HSE gives KCuZrSe3 in Cmcm an E_form of -1.30 eV/atom.
r²SCAN predicts that Ti5Pb3 in Cmcm has an E_form of -0.10 eV/atom.
r²SCAN gives disodium cyanamide in C2/m an E_form of -0.58 eV/atom.
r²SCAN gives TiGe in Pnma an E_form of -0.63 eV/atom.
r²SCAN+rVV10 predicts that CdAlSbTe in R3m has an E_form of -0.36 eV/atom.
HSE gives Ca4H6O in P6_3mc an E_form of -0.97 eV/atom.
r²SCAN gives Ti2BC in Cmcm an E_form of -0.95 eV/atom.
HSE gives chalcopyrite silver indium sulfide an E_form of -0.56 eV/atom.